orthorhombic Fe₅Pt (space group #65), (010) facet, outermost layer FePt, subsurface 2 Fe by r2SCAN → work function Φ 4.4 eV